Within LAK on r²SCAN geometries, an O atom (bonded to 1 In, 1 Ga and 2 Zn; 2.18 Å from the defect) at interstitial H (charge -1; as a hydroxyl; nearest metals Zn at 2.4 Å, Zn at 2.5 Å, Zn at 2.8 Å, In at 2.9 Å and Ga at 2.9 Å) in amorphous In-Ga-Zn-O (In:Ga:Zn = 1:3:2) (remark: such values missed their lab check; a learned potential made the glass; metals trap two of the electrons, and in HSE06 such forms are almost never as stable as charge +1) is found to have a ¹⁷O quadrupole coupling constant (C_Q) of 4.57 MHz.
H loss from adsorbed cyclopentadienyl to give cyclo[CCHCHCHCH]* and H* on Rh(211) was studied in harmonic transition-state theory on rev-vdW-DF2 (remark: this method missed its lab check on barriers), where its base-10 logarithm of the forward reaction rate constant in s⁻¹ at 200 °C equals 6.8, its base-10 logarithm of the forward reaction rate constant in s⁻¹ at 300 °C equals 8.0, its base-10 logarithm of the forward reaction rate constant in s⁻¹ at 400 °C equals 8.8 and its log10 of the reverse rate constant in s⁻¹ at 300 °C, per site at unit coverages equals 7.4.
Within RPBE//rev-vdW-DF2, the (103) surface of ZrAl3 [I4/mmm] (outer planes as cut: Al/Al/Zr/Al at depths of 0.0/0.4/0.8/1.2 Å, axes: 4.0 × 4.0 × 17.3 Å) (remark: not checked against measurements) is found to have a work function φ of 3.65 eV. When ZrAl3 (phase not stated) is measured, the work function is 3.31 eV (1400 K, approximate).
a free pair of neutral vanadium and selenium atoms (pair energy minus the sum of the isolated-atom energies, lowest state found) was studied in scalar-relativistic CCSD(T) (remark: not checked against measurements), where its interaction potential at an internuclear distance of 0.9 Å equals 176.2 eV, its interaction potential at an internuclear distance of 1 Å equals 111.4 eV, its interaction potential at an internuclear distance of 1.1 Å equals 70.39 eV, its interaction potential at an internuclear distance of 1.3 Å equals 28.24 eV, its interaction potential at an internuclear distance of 1.4 Å equals 16.88 eV and its interaction potential at an internuclear distance of 1.5 Å equals 9.323 eV.
An O atom (neighbours Ga at 1.84 Å (which has 4 O), In at 2.02 Å (4 O), In at 2.25 Å (5 O)) in amorphous In-Ga oxide (In:Ga = 1:1) (defect-free, quenched sample 4, 1 eV broadening, energy scale calibrated to ZnO's measured peak) was studied in r²SCAN with half a core hole (remark: such values missed their lab check; a learned potential made the glass), where its oxygen K-edge XAS onset (0.25 Mb cross-section threshold) equals 531.42 eV, its normalized first moment of the O K-edge XAS spectrum over 528–548 eV equals 538.89 eV, its X-ray absorption peak energy Ep (O K edge, 1st of 4 peaks) equals 532.8 eV, its position of the 2nd of 4 oxygen K-edge absorption peaks equals 536.7 eV, its hν at O K-edge XAS peak 3 of 4 equals 540.5 eV and its position of the 4th of 4 absorption peaks at the O K edge equals 547.0 eV.
The reaction Si-O + NH3 → Si-NH2 + H-O of one molecule with one Si-O bond in amorphous carbon-doped silicon oxide (SiCOH) with a methyl/Si molar ratio of one third (represented by Si30C10O55H30) (attack at the Si of one SiO4 unit, 1.6 Å bond taken as typical, leaving O shared by 2 Si with a bridging angle of 153°) was studied in PBE0-D3(BJ) on r²SCAN+rVV10 geometries (remark: the glass is a bond-switching model), where its calculated gamma-point energy gap of the simulation cell before exposure to the molecule equals 8.08 eV, its calculated band gap Eg of the simulation cell (Γ point, pre-reactive complex) equals 7.55 eV, its calculated Eg(Γ) at the transition state equals 6.89 eV and its calculated Γ–Γ gap of the periodic cell in the product configuration equals 7.26 eV.
An O atom (bonded to 2 In, 1 Ga and 1 Zn; 2.50 Å from the defect) at an O vacancy (charge +2; the missing O was bonded to 1 In, 1 Ga and 2 Zn; nearest metals Zn at 2.0 Å, Ga at 2.1 Å, Zn at 2.1 Å, In at 2.9 Å and Zn at 3.1 Å) in InGaZnO4 (amorphous, low density, 4.75 g/cm³) was studied in LAK on r²SCAN geometries (remark: such values missed their lab check; a learned potential made the glass; the sign means little, as η is near 1), where its ¹⁷O quadrupole coupling constant (C_Q) equals 1.58 MHz.
Si3Ge (space group P-4m2) in which Sn replaces 1.56% of the Ge atoms (1.9×10²⁰ cm⁻³) (ordered alloy supercell, periodic charge-neutral doping, pristine r2SCAN lattice constants) was studied in DFT (r2SCAN) (remark: not checked against measurements), where its mean linear eigenstrain of the cell equals 0.062 %, its eigenstrain along the c axis equals 0.065 %, its stress-free strain perpendicular to c equals 0.061 %, its (Δa/a)/N_dopant equals 3.30 Å^3 and its calculated strain-only band gap change ΔEg on doping equals 0.004 eV.
Within rev-vdW-DF2, an ordered monolayer of the silanetriol C6H7F9O3Si (O-H* + R-Si(OH)3 → O-Si(OH)2R* + H2O, R = 1H,1H,2H,2H-perfluorohexyl) on α-quartz SiO2(0001) with a surface concentration of geminal silanols of 9.7 × 10¹⁴ cm⁻² (1-molecule cell, 2.44 molecules/nm²) (remark: this kind of calculation missed its lab check; such tilts were far too large; the silanes aren't cross-linked) is found to have a polar angle of the tail axis measured from the substrate normal of 59 degrees.
AsH3 adsorbed on Si(100)-(2×1), with one H on each dimer atom (1.18 nm² cell, gas at 10 Pa) was studied in transition-state theory on rev-vdW-DF2//r²SCAN+rVV10 (remark: not checked against measurements), where its base-10 logarithm of the equilibrium fractional coverage of the intact adsorbate at 250 °C, without reactions equals -9.2.
Within r²SCAN+rVV10, a vacancy of N at the 180° domain wall on (10-10) in wurtzite AlN (the zigzag inversion boundary IDB*, at +2% biaxial strain across the polar axis, charge +1, one defect per 93 Å² of wall, wall moving held flat) (remark: not checked against measurements; uncorrected for its images' field, which can attract the wall) is found to have an Ea for the wall step through the defect, easier direction of 2.185 eV, an Ea for the wall step through the defect, harder direction of 2.396 eV, a largest overall uphill energy for the domain wall to get past the defect, easier of the two directions of 2.720 eV and a maximum cumulative energy rise as the domain wall passes the defect, harder direction of 2.735 eV.
An I atom (bonded to Si) of intact adsorbed SiI4 on a-Al2O3 functionalized with OH at 7.2 groups/nm² (adsorbed at a surface density of 0.90 × 10¹⁴ per cm²) was studied in r²SCAN ΔSCF on r²SCAN+rVV10 geometries (remark: its lab check passed, but had no case like this; one small patch, and a learned potential made the glass; the surface is metastable, as it has a lower form; at best metastable, as a reacted form is lower), where its I 3d5/2 core ionization energy (relative to the vacuum level of the surface with no adsorbate, calibrated using one experimental peak) equals 623.48 eV.